| Compound | Space group | Case | Method | Enthalpy relative to the Immm phase [meV/atom] |
|---|---|---|---|---|
| caesium peroxide (CsO) | #225 | at 1 GPa | MACE-MPA-0 (machine-learned potential) | 389.9 |